Task: estimate the RPBE on r2SCAN+rVV10 geometries result for a metal-ferroelectric-metal stack of (001)-oriented Pca2_1 Hf0.5Zr0.5O2 and Si-terminated CoSi2(001) at zero bias (8 cation planes thick, ordered alloy, fluorite-type CoSi2 strained to fit the film, abrupt single-domain model, polarization counted from cubic fluorite, with 1/2 O added for each outermost cation at its top interface) (remark: not checked against measurements; the electrode is strained by up to 5.1%).
Answer: ferroelectric modulation of the two-interface mean electron barrier (P↑ minus P↓) -0.80 eV and energy difference between polarization states (up minus down) 0.04 J m⁻²

Q: What does r2SCAN+rVV10 give for a shorted PbZr0.5Ti0.5O3-based FeCAP (P4mm phase, (001) orientation) with Cr(001) electrodes (16 cation planes thick, ending in (Zr,Ti)O2 below and PbO above, ordered alloy, bcc Cr strained to fit the film, abrupt single-domain model) (remark: not checked against measurements; sensitive to spin; carriers spilled into the film in r2SCAN+rVV10, so barriers and fields reflect a pinned band edge, not the interface; electrons in the film probably pin an interface's barrier)?
A: The ferroelectric modulation of the two-interface mean electron barrier (P↑ minus P↓) is 0.40 eV.